According to PBEsol, gold at the nickel position (Au_Ni) in La4NiPt3 (Pmm2) (1/4 substitution) has a substitution energy of -1.00 eV.
According to PBEsol, the (010) facet of Al3Zn (C2/m) (film thickness 4.2 Å) has a density of states within about 0.2 eV of the Fermi level of 0.424 states/eV per atom.
According to LDA, a two-dimensional structure of Sn2O3 (tin sesquioxide) (R-3) (1 layer thick) has an electron affinity of 2.67 eV.
At the r2SCAN level, carbon at the oxygen position (C_O) in Ba2LaO6Ru (R-3) (1/18 substitution) (remark: not the ground state) shows a lattice constant a of 6.072 Å, a lattice constant c of 14.93 Å, a mean distance from the doped site to its nearest neighbour of 1.679 Å and a change in volume per atom of 1.442 %.
According to BEEF-vdW, Ca6FNSn2 (Fm-3m) has a median energy of the optical transitions of 1.954 eV.
According to HISS, the (110) facet of MoN4W3 (Pmn2_1) (film thickness 8.1 Å) has a work function of 3.86 eV.
According to r2SCAN, In3PdZr12 (P4/mmm) has a lattice constant a of 4.438 Å and a lattice constant c of 17.73 Å.
At the r2SCAN level, AuPd2Zn3 (P4/mmm) shows a formation energy of -0.46 eV per atom.
According to r2SCAN, the (11-20) surface of PtAu2 (P-3m1) (4.3 Å film) has a work function of 5.11 eV.
According to r2SCAN+rVV10, scandium at the silver position (Sc_Ag) in AgCNO (Cmcm) (12.5% Sc substitution) (remark: doubtful) has a change in volume per atom of -1.127 %.
According to r2SCAN, the (010) facet of C2CeCo (Cc) (film thickness 5.2 Å) has a mean distance to the nearest neighbour of 1.772 Å, a distance between the film's outermost nuclei of 3.877 Å and a shortest distance between two atoms of 1.351 Å.
According to HSE06, a film with its surfaces parallel to the (010) planes of Ag2In5Sr (≈12-Å-thick layer with the outermost In substituted by Tl, indices in the ordered crystal's lattice basis) has a work function of 3.81 eV.
According to r2SCAN+SOC, a two-dimensional structure of S3Sn2Te (remark: doubtful) has an electron affinity of 5.66 eV.
At the PBEsol level, the (001) facet of LiO6Si2V pyroxene (film thickness 9.9 Å) shows a work function of 4.90 eV.
According to r2SCAN, a neutral oxygen vacancy (V_O) (next to 2 Cr and 1 Zr) in Cr2O8TaZr (Cmmm) (24-atom supercell, elemental reference states) has a formation energy of 2.60 eV.
At the PBEsol level, AgAu4Pd4 (I4/mmm) (remark: without LO-TO splitting) shows a highest zone-center phonon of 182 cm⁻¹.